{"compound": "Ni₃As₂O₈", "space_group": "P-1", "method": "r2SCAN", "minimum optical phonon frequency ω_min at the Γ point (imaginary modes negative) [cm-1]": 110.5}
{"compound": "Ba2CuZn", "space_group": "R3m", "system": "at 4.5 GPa", "method": "SevenNet-l3i5 (machine-learned potential)", "remark": "doubtful: it relaxed to a cell whose proportions differ from the given one's by over 8%", "minimum optical phonon frequency ω_min at the Γ point (imaginary modes negative) [cm-1]": 62.48}
{"compound": "CaSn₂", "space_group": "P-3m1", "method": "PBEsol", "minimum optical phonon frequency ω_min at the Γ point (imaginary modes negative) [cm-1]": 134.6}
{"compound": "ε-FeSi-type NiSi", "method": "PBEsol", "minimum optical phonon frequency ω_min at the Γ point (imaginary modes negative) [cm-1]": 116.4}
{"compound": "MgBiO3", "space_group": "R-3", "system": "-1% biaxial strain in the (10-10) plane", "method": "HISS", "minimum optical phonon frequency ω_min at the Γ point (imaginary modes negative) [cm-1]": 102.7}
{"compound": "TiRh₂Ni", "space_group": "P4/mmm", "method": "GAM", "minimum optical phonon frequency ω_min at the Γ point (imaginary modes negative) [cm-1]": 182.8}
{"compound": "NaCdCl3", "space_group": "Pm-3m", "method": "PBEsol", "minimum optical phonon frequency ω_min at the Γ point (imaginary modes negative) [cm-1]": -93.05}
{"compound": "V₂Ir₃", "space_group": "Immm", "system": "at 12 GPa", "method": "r2SCAN", "minimum optical phonon frequency ω_min at the Γ point (imaginary modes negative) [cm-1]": 91.53}
{"compound": "MoAs₂", "space_group": "C2/m", "system": "(001) in-plane biaxial strain of +1.6%", "method": "PET-MAD-S 1.6 (machine-learned potential)", "minimum optical phonon frequency ω_min at the Γ point (imaginary modes negative) [cm-1]": 137.6}
{"compound": "Ba₄PtP", "space_group": "P2/m", "system": "(010) in-plane biaxial strain of -1%", "method": "MACE-MPA-0 (machine-learned potential)", "minimum optical phonon frequency ω_min at the Γ point (imaginary modes negative) [cm-1]": 44.49}
{"compound": "Hf₂NbAu", "space_group": "P4/mmm", "method": "PBEsol", "minimum optical phonon frequency ω_min at the Γ point (imaginary modes negative) [cm-1]": 94.67}
{"compound": "BiSCl", "space_group": "P3m1", "method": "LDA", "minimum optical phonon frequency ω_min at the Γ point (imaginary modes negative) [cm-1]": 114.0}
{"compound": "LaScO3", "space_group": "Imma", "method": "r2SCAN", "minimum optical phonon frequency ω_min at the Γ point (imaginary modes negative) [cm-1]": 79.02}
{"compound": "AlTiPt6", "space_group": "P4/mmm", "method": "SevenNet-0 (machine-learned potential)", "minimum optical phonon frequency ω_min at the Γ point (imaginary modes negative) [cm-1]": 48.97}
{"compound": "In₂Ga₄P₃Sb₃", "space_group": "P3m1", "system": "constrained to the In₂Ga₄As₃Sb₃ lattice", "method": "PET-OMat-S (machine-learned potential)", "minimum optical phonon frequency ω_min at the Γ point (imaginary modes negative) [cm-1]": 29.88}
{"compound": "BaMgAlSn₂", "space_group": "I-4m2", "system": "[001]–[100] shear strain: +1.5%", "method": "r2SCAN", "minimum optical phonon frequency ω_min at the Γ point (imaginary modes negative) [cm-1]": 45.26}
{"compound": "ordered Na₀.₅Li₀.₅S", "space_group": "P-6m2", "method": "LDA", "remark": "doubtful: this method may have relaxed the cell to another structure than the given one", "minimum optical phonon frequency ω_min at the Γ point (imaginary modes negative) [cm-1]": -89.96}
{"compound": "low cristobalite (SiO₂)", "system": "(100) in-plane biaxial strain of +1%", "method": "r2SCAN", "minimum optical phonon frequency ω_min at the Γ point (imaginary modes negative) [cm-1]": 48.36}
{"compound": "Cu₂ZnSnS₂Se₂", "space_group": "C2", "method": "r2SCAN", "minimum optical phonon frequency ω_min at the Γ point (imaginary modes negative) [cm-1]": 64.44}
{"compound": "MnGaGe", "space_group": "P4/nmm", "system": "-1.2% biaxial strain in the (100) plane", "method": "PET-OMat-S (machine-learned potential)", "minimum optical phonon frequency ω_min at the Γ point (imaginary modes negative) [cm-1]": 82.67}
{"compound": "TiMo₂Mn", "space_group": "F-43m", "method": "PBEsol", "minimum optical phonon frequency ω_min at the Γ point (imaginary modes negative) [cm-1]": 230.3}
{"compound": "MgCd3S3Se", "space_group": "P3m1", "method": "HSE03", "minimum optical phonon frequency ω_min at the Γ point (imaginary modes negative) [cm-1]": 33.93}
{"compound": "Mg₃Y₂Sc", "space_group": "P4/mmm", "method": "MACE-MPA-0 (machine-learned potential)", "minimum optical phonon frequency ω_min at the Γ point (imaginary modes negative) [cm-1]": 81.25}
{"compound": "TiTaO₄", "space_group": "I4₁md", "method": "r2SCAN", "minimum optical phonon frequency ω_min at the Γ point (imaginary modes negative) [cm-1]": 103.7}
{"compound": "Zn2Cu3Ge", "space_group": "R-3m", "method": "PBEsol", "minimum optical phonon frequency ω_min at the Γ point (imaginary modes negative) [cm-1]": -51.58}
{"compound": "TiTa₂Mo₆", "space_group": "P-31m", "method": "PET-OMat-S (machine-learned potential)", "minimum optical phonon frequency ω_min at the Γ point (imaginary modes negative) [cm-1]": 109.5}
{"compound": "AlSiCN", "space_group": "P3m1", "system": "(0001) in-plane biaxial strain of +2.4%", "method": "LDA", "minimum optical phonon frequency ω_min at the Γ point (imaginary modes negative) [cm-1]": 250.5, "average high-frequency dielectric constant": 5.796, "static refractive index n(0) averaged over directions": 2.408, "extraordinary minus ordinary refractive index": -0.022}
{"compound": "CsCl-type RuSi", "system": "uniaxial ε_[111] = -3.6%, ε⊥ = 0", "method": "PET-OMAD-S (machine-learned potential)", "minimum optical phonon frequency ω_min at the Γ point (imaginary modes negative) [cm-1]": 241.6}
{"compound": "Na2TiTeO6", "space_group": "R3", "system": "-1.6% biaxial strain in the (0001) plane", "method": "MACE-MPA-0 (machine-learned potential)", "minimum optical phonon frequency ω_min at the Γ point (imaginary modes negative) [cm-1]": 142.3}
{"compound": "ordered Ti₂Mo₀.₅W₀.₅Al₃", "space_group": "C2/m", "system": "ε_[010] = -0.8%, uniaxial", "method": "r2SCAN", "minimum optical phonon frequency ω_min at the Γ point (imaginary modes negative) [cm-1]": 117.0}
{"compound": "27R-SiC", "space_group": "R3m", "method": "non-SCC DFTB (tight binding)", "minimum optical phonon frequency ω_min at the Γ point (imaginary modes negative) [cm-1]": 102.6}
{"compound": "RbBrF₂", "space_group": "P6₃/mmc", "system": "(0001) in-plane biaxial strain of -1%", "method": "SevenNet-0 (machine-learned potential)", "minimum optical phonon frequency ω_min at the Γ point (imaginary modes negative) [cm-1]": 20.41}